formula	space group	system	functional	remark	segregation energy to the dislocation with E_F at VBM + 0.51 eV, sign chosen so that positive means attraction [eV]	segregation energy to the dislocation with E_F at VBM + 2.07 eV, sign chosen so that positive means attraction [eV]
SiC	P6₃mc, hexagonal	N substituting for Si at the 90° Si-core basal Shockley partial, 4H polytype, Burgers vector 1/3⟨1-100⟩, line along ⟨11-20⟩, glide plane (0001), core structure: glide set, with the single-period reconstruction, one defect per 12.3 Å of line	DFT (r2SCAN)	this method missed its lab check in Si; the clean core has a lower form, which was corrected for	2.92	3.78